DFT results

Calculations on Hf on the Y site in PtScY in P31m, trigonal (site fraction 1/9) with GGA-PBEsol yield a density of electronic states g(E) within roughly 0.4 eV on either side of the Fermi level of 0.955 states/eV per atom.

With r²SCAN, we obtain for a (110) surface slab of GaNi2Mg (t ≈ 8 Å, outermost Ga atoms replaced with Sn) a computed band gap of 0.0 eV.